Calculated properties

* YLuSc₂Ta₄O₁₆ (C2, no. 5): LDA theoretical band gap 3.72 eV
* CaZnO₂ (Pnma, no. 62), (001) slab, 16.0 Å thick: r2SCAN+D3(BJ)-ATM ionization potential (IP) 6.16 eV